[r2SCAN-D4//PBE0-D3(BJ)] gas-phase reaction Ge(NEtMe)4 → Ge(NEtMe)3 + NEtMe (remark: not checked against measurements): ΔH_diss(298 K) of the bond = 262.3 kJ mol⁻¹
[PBE0-D3(BJ)] gas-phase reaction SeMe(vinyl) → SeMe + vinyl (remark: not checked against measurements): ΔH_diss(298 K) of the bond = 306.1 kJ mol⁻¹, reaction entropy ΔS_r (298 K, 1 bar) = 170 J/(mol K)
[PBE0-D3(BJ)] gas-phase reaction SnCl3(NHMe) → SnCl3 + NHMe (remark: not checked against measurements): ΔH_diss(298 K) of the bond = 252.8 kJ mol⁻¹, reaction entropy ΔS_r (298 K, 1 bar) = 168 J/(mol K)
[ωB97M(2)//PBE0-D3(BJ)] gas-phase reaction Ba(OAc)2 → Ba(OAc) + OAc (remark: not checked against measurements): ΔH_diss(298 K) of the bond = 516.1 kJ mol⁻¹